When the gas-phase dissociative ionization e⁻ + Ni(CO)2(SMe2) → Ni(CO)2 + Me2S⁺ + 2 e⁻ is calculated with B2GP-PLYP-D3(BJ)//ωB97X-D3(BJ) (remark: not checked against measurements), the thermochemical threshold energy at 0 K is 10.00 eV.
When the gas-phase dissociative ionization e⁻ + BCl3(OMe2) → BCl2(OMe2) + Cl⁺ + 2 e⁻ is calculated with r2SCAN-D4//ωB97X-D3(BJ) (remark: not checked against measurements), the thermochemical threshold energy at 0 K is 17.77 eV.
We ran CCSD(T)//ωB97X-D3(BJ) on the gas-phase dissociative electron attachment e⁻ + GeCl(OH)2 → Ge(OH)2 + Cl⁻ (remark: not checked against measurements) and found that its thermochemical threshold energy at 0 K is -1.74 eV.
We ran ωB97M-V//ωB97X-D3(BJ) on the gas-phase dissociative electron attachment e⁻ + C2F5 → C2F4⁻ + F (parent molecule: pentafluoroethyl radical) (remark: not checked against measurements) and found that its thermochemical threshold energy at 0 K is 3.14 eV.
When the appearance of Cl⁺ from gaseous PHCl under electron impact (co-products: PH + 2 e⁻) is calculated with ωB97M-V//ωB97X-D3(BJ) (remark: not checked against measurements), the thermochemical threshold energy at 0 K is 16.40 eV.
When the dissociation of an isolated RhH(CO)4 molecule into Rh(CO)4 and H⁻ upon capture of a free electron is calculated with ωB97M-V//ωB97X-D3(BJ) (remark: not checked against measurements), the thermochemical threshold energy at 0 K is 2.14 eV.
We ran ωB97M-V//ωB97X-D3(BJ) on the gas-phase dissociative electron attachment e⁻ + PtOF2 → PtOF + F⁻ (remark: not checked against measurements; a ground state's spin is unsure) and found that its thermochemical threshold energy at 0 K is -0.81 eV.
When the gas-phase ion-pair formation e⁻ + GeHF2 → GeHF⁺ + F⁻ + e⁻ is calculated with ωB97M-V//ωB97X-D3(BJ) (remark: not checked against measurements), the thermochemical threshold energy at 0 K is 10.16 eV.
When the gas-phase dissociative electron attachment e⁻ + n-C4F9 → 1-C4F8 + F⁻ (parent molecule: nonafluorobutyl radical) is calculated with B2GP-PLYP-D3(BJ)//ωB97X-D3(BJ) (remark: not checked against measurements), the thermochemical threshold energy at 0 K is -0.96 eV.
We ran B2GP-PLYP-D3(BJ)//ωB97X-D3(BJ) on the process e⁻ + CF3CF2CH3 → C2F5 + CH3⁻ (dissociative attachment, gas phase) (parent molecule: 1,1,1,2,2-pentafluoropropane) (remark: not checked against measurements) and found that its thermochemical threshold energy at 0 K is 4.19 eV.
When the appearance of Br⁺ from gaseous IrCl2Br2 under electron impact (co-products: IrCl2Br + 2 e⁻) is calculated with B2GP-PLYP-D3(BJ)//ωB97X-D3(BJ) (remark: not checked against measurements; a ground state's spin is unsure), the thermochemical threshold energy at 0 K is 13.57 eV.